DFT results

compound & case & theory & remark & result \\
\hline
interstitial H near a-SiO2 on a-InGaZnO4, model 2 & on the a-InGaZnO4 side, 3.5 Å from interface 2, bonds: 1 O at charge +1, 1 Ga and 1 In at charge -1 & TASK & one site in one model; one charge is only metastable; a charge may be bound only by the small cell; its depth differs with its charge; the same calculation in HSE06 missed its lab check & defect level (+1/0) above EV of a-InGaZnO4 5.55 eV \\
V_O defect in the interface region of a-Al2O3 on a-InGaZnO4 & interface 2, depth 0.4 Å into a-Al2O3, CN(Al) = 2, CN(In) = 2 & HSE06 hybrid DFT & one site in one model; a metastable level; this method missed its lab check & defect level (+1/0) above EV of a-InGaZnO4 2.49 eV; separation between the amorphous InGaZnO4 conduction-band edge and the +1/0 trap level, EC − Et 0.13 eV; defect level (+1/0) above EV of a-Al2O3 2.35 eV; separation between the amorphous Al2O3 conduction-band edge and the +1/0 trap level, EC − Et 3.09 eV \\